DFT results

Q: What does HSE06 on r²SCAN geometries give for a hydroxyl's O at an O vacancy holding two H (charge +2) in amorphous oxide with a metal composition of In:Ga:Zn = 5:1:6 (remark: such values missed their lab check; a learned potential made the glass; some sites include a lasting rearrangement of the glass)?
A: The site-averaged magnitude of C_Q for ¹⁷O (7 sites) is 4.44 MHz, the lower end of the range of ¹⁷O C_Q magnitudes across 7 sites is 2.72 MHz, the maximum absolute nuclear quadrupole coupling constant C_Q of oxygen-17 among 7 sites is 6.26 MHz and the ¹⁷O C_Q magnitude std. dev. (1σ, 7 sites) is 1.39 MHz.

Q: What does DFT (r2SCAN) give for the O atom (of those within 4 Å) whose 1s level changes most at an O vacancy holding one H (charge -1; with two electrons trapped on metals) in amorphous InGaZnO4 (remark: such values missed their lab check; a learned potential made the glass; most sites may ionize in a larger cell; some sites aren't minima in HSE06; some sites include a lasting rearrangement of the glass; most sites are probably less stable than at charge +1)?
A: The site-averaged magnitude of C_Q for ¹⁷O (66 sites) is 3.83 MHz, the lower end of the range of ¹⁷O C_Q magnitudes across 66 sites is 1.22 MHz, the maximum absolute nuclear quadrupole coupling constant C_Q of oxygen-17 among 66 sites is 6.32 MHz, the ¹⁷O C_Q magnitude std. dev. (1σ, 66 sites) is 1.24 MHz, the ¹⁷O C_Q magnitude (mean of the 6 sites with 2 Ga and 1 Zn neighbors) is 4.49 MHz and the ¹⁷O C_Q magnitude (mean of the 5 sites with 1 Ga and 2 Zn neighbors) is 3.94 MHz.

Task: estimate the LAK on r²SCAN geometries result for the O atom (of those within 4 Å) whose 1s level changes most at interstitial H (charge -1) in amorphous InZnO_x (In/Zn = 1/2) (remark: such values missed their lab check; a learned potential made the glass; some sites may ionize in a larger cell; some sites aren't minima in HSE06; some sites include a lasting rearrangement of the glass; most sites probably have a lower form).
Answer: site-averaged magnitude of C_Q for ¹⁷O (28 sites) 2.84 MHz, lower end of the range of ¹⁷O C_Q magnitudes across 28 sites 1.05 MHz, maximum absolute nuclear quadrupole coupling constant C_Q of oxygen-17 among 28 sites 5.68 MHz, ¹⁷O C_Q magnitude std. dev. (1σ, 28 sites) 1.23 MHz, ¹⁷O C_Q magnitude (mean of the 10 sites with 2 In and 2 Zn neighbors) 2.65 MHz and average absolute quadrupolar coupling constant C_Q of O-17, 3 sites bonded to 3 In 5.13 MHz

Task: estimate the DFT (r2SCAN) result for a hydroxyl's O at interstitial H (charge +1) in amorphous GaZnO_x (Ga/Zn = 2/1) (remark: such values missed their lab check; a learned potential made the glass; some sites include a lasting rearrangement of the glass).
Answer: ¹⁷O C_Q magnitude (mean of the 8 sites with 1 Ga and 2 Zn neighbors) 5.14 MHz

Q: What does DFT (r2SCAN) give for a hydroxyl's O at interstitial H (charge -1; with two electrons trapped on metals) in amorphous InZnO_x (In/Zn = 1/3) (remark: such values missed their lab check; a learned potential made the glass; most sites may ionize in a larger cell; most sites include a lasting rearrangement of the glass; most sites are probably less stable than at charge +1)?
A: The site-averaged magnitude of C_Q for ¹⁷O (29 sites) is 5.06 MHz, the lower end of the range of ¹⁷O C_Q magnitudes across 29 sites is 1.89 MHz, the maximum absolute nuclear quadrupole coupling constant C_Q of oxygen-17 among 29 sites is 7.11 MHz, the ¹⁷O C_Q magnitude std. dev. (1σ, 29 sites) is 1.31 MHz, the ¹⁷O C_Q magnitude (mean of the 3 sites with 2 In and 1 Zn neighbors) is 4.57 MHz and the ¹⁷O C_Q magnitude (mean of the 14 sites with 1 In and 2 Zn neighbors) is 4.86 MHz.

Task: estimate the HSE06 on r²SCAN geometries result for a hydroxyl's O at interstitial H (charge -1; with two electrons trapped on metals) in amorphous oxide with a metal composition of In:Ga:Zn = 1:1:2 (remark: such values missed their lab check; a learned potential made the glass; most sites may ionize in a larger cell; some sites aren't minima in HSE06; most sites include a lasting rearrangement of the glass; most sites are probably less stable than at charge +1).
Answer: site-averaged magnitude of C_Q for ¹⁷O (33 sites) 5.49 MHz, lower end of the range of ¹⁷O C_Q magnitudes across 33 sites 2.81 MHz, maximum absolute nuclear quadrupole coupling constant C_Q of oxygen-17 among 33 sites 7.30 MHz, ¹⁷O C_Q magnitude std. dev. (1σ, 33 sites) 1.03 MHz, ¹⁷O C_Q magnitude (mean of the 3 sites with 1 Ga and 1 Zn neighbors) 5.92 MHz and ¹⁷O C_Q magnitude (mean of the 3 sites with 2 In and 1 Ga neighbors) 4.93 MHz

Task: estimate the HSE06 on r²SCAN geometries result for the O atom (of those within 4 Å) whose 1s level changes most at an O vacancy holding one H (charge -1; with two electrons trapped on metals) in amorphous oxide with a metal composition of In:Ga:Zn = 2:1:3 (remark: such values missed their lab check; a learned potential made the glass; most sites may ionize in a larger cell; some sites aren't minima in HSE06; some sites include a lasting rearrangement of the glass; most sites are probably less stable than at charge +1).
Answer: site-averaged magnitude of C_Q for ¹⁷O (25 sites) 3.54 MHz, lower end of the range of ¹⁷O C_Q magnitudes across 25 sites 1.51 MHz, maximum absolute nuclear quadrupole coupling constant C_Q of oxygen-17 among 25 sites 5.98 MHz, ¹⁷O C_Q magnitude std. dev. (1σ, 25 sites) 1.30 MHz, site-averaged ¹⁷O quadrupolar coupling magnitude abs(C_Q) over 3 sites bonded to 1 In, 1 Ga and 2 Zn 2.60 MHz and ¹⁷O C_Q magnitude (mean of the 5 sites with 1 In and 2 Zn neighbors) 4.61 MHz

Task: estimate the HSE06 on r²SCAN geometries result for the O atom (of those within 4 Å) whose 1s level changes most at an O vacancy (charge +2) in amorphous InZnO_x (In/Zn = 1/1) (remark: such values missed their lab check; a learned potential made the glass; some sites aren't minima in HSE06; some sites include a lasting rearrangement of the glass).
Answer: ¹⁷O C_Q magnitude (mean of the 8 sites with 3 In and 1 Zn neighbors) 2.55 MHz and ¹⁷O C_Q magnitude (mean of the 6 sites with 1 In and 3 Zn neighbors) 2.94 MHz